First-principles data

Within r2SCAN+rVV10, BaGd2S4 in #62 (temperature: 600 K) is found to have a lattice thermal conductivity along the a axis within a single 100 nm grain of 0.90 W/(m K), a b-axis κph within one 100 nm crystallite of 1.9 W/(m K) and a lattice thermal conductivity along the c axis within a single 100 nm grain of 1.1 W/(m K). Ba3ZnRu2O9 in #164 (temperature: 600 K) was studied in r2SCAN, where its lattice thermal conductivity along the a axis within a single 100 nm grain equals 2.1 W/(m K), its b-axis κph within one 100 nm crystallite equals 2.1 W/(m K) and its lattice thermal conductivity along the c axis within a single 100 nm grain equals 1.9 W/(m K). BiMgIO6 in #149 (temperature: 300 K) was studied in r2SCAN, where its lattice thermal conductivity along the a axis within a single 100 nm grain equals 3.6 W/(m K), its b-axis κph within one 100 nm crystallite equals 3.6 W/(m K) and its lattice thermal conductivity along the c axis within a single 100 nm grain equals 3.5 W/(m K). AgScZrSe4 in #74 (temperature: 300 K) was studied in r2SCAN+rVV10, where its lattice thermal conductivity along the a axis within a single 100 nm grain equals 1.4 W/(m K), its b-axis κph within one 100 nm crystallite equals 1.3 W/(m K) and its lattice thermal conductivity along the c axis within a single 100 nm grain equals 1.1 W/(m K). Within r2SCAN, La3CuO2S3 in #62 (temperature: 300 K) is found to have a lattice thermal conductivity along the a axis within a single 100 nm grain of 1.6 W/(m K), a b-axis κph within one 100 nm crystallite of 3.4 W/(m K) and a lattice thermal conductivity along the c axis within a single 100 nm grain of 1.2 W/(m K). Cs2Cd(SeO3)2 in #166 (temperature: 300 K) was studied in r2SCAN, where its lattice thermal conductivity along the a axis within a single 100 nm grain equals 1.3 W/(m K), its b-axis κph within one 100 nm crystallite equals 1.3 W/(m K) and its lattice thermal conductivity along the c axis within a single 100 nm grain equals 0.65 W/(m K). Within r2SCAN+rVV10, Sr5P4 in Cmce (at 300 K) is found to have a lattice thermal conductivity along the a axis within a single 100 nm grain of 1.4 W/(m K), a b-axis κph within one 100 nm crystallite of 1.4 W/(m K) and a lattice thermal conductivity along the c axis within a single 100 nm grain of 1.7 W/(m K). Within r2SCAN, Pb2Ge(SeO3)4 in #14 (temperature: 300 K) is found to have a lattice thermal conductivity along the a axis within a single 100 nm grain of 1.2 W/(m K), a b-axis κph within one 100 nm crystallite of 0.97 W/(m K) and a lattice thermal conductivity along the c axis within a single 100 nm grain of 1.3 W/(m K). Within r2SCAN, Ca4CeN4 in #12 (temperature: 600 K) is found to have a lattice thermal conductivity along the a axis within a single 100 nm grain of 1.6 W/(m K), a b-axis κph within one 100 nm crystallite of 2.6 W/(m K) and a lattice thermal conductivity along the c axis within a single 100 nm grain of 1.5 W/(m K). Within r2SCAN+rVV10, Ba2SiTe2S2 in #11 (temperature: 600 K) is found to have a lattice thermal conductivity along the a axis within a single 100 nm grain of 0.52 W/(m K), a b-axis κph within one 100 nm crystallite of 0.84 W/(m K) and a lattice thermal conductivity along the c axis within a single 100 nm grain of 0.56 W/(m K). Within r2SCAN+U, rutile FeF2 (temperature: 300 K) is found to have a lattice thermal conductivity along the a axis within a single 100 nm grain of 6.2 W/(m K), a b-axis κph within one 100 nm crystallite of 6.2 W/(m K) and a lattice thermal conductivity along the c axis within a single 100 nm grain of 8.9 W/(m K). CaBiSbO6 in #163 (temperature: 600 K) was studied in r2SCAN, where its lattice thermal conductivity along the a axis within a single 100 nm grain equals 3.4 W/(m K), its b-axis κph within one 100 nm crystallite equals 3.4 W/(m K) and its lattice thermal conductivity along the c axis within a single 100 nm grain equals 1.5 W/(m K).